When an O atom (bonded to 1 In and 3 Zn; 3.43 Å from the defect) at an O vacancy (charge 0; the missing O was bonded to 2 In and 2 Zn; nearest metals In at 1.5 Å, Zn at 2.3 Å, In at 2.3 Å, Zn at 3.3 Å and Ga at 3.4 Å) in low-density amorphous InGaZnO₄ (5.24 g/cm³) is calculated with DFT-r2SCAN (remark: such values missed their lab check; a learned potential made the glass), the ¹⁷O quadrupole coupling C_Q (eQV_zz/h) is 3.62 MHz and the EFG asymmetry parameter η is 0.65.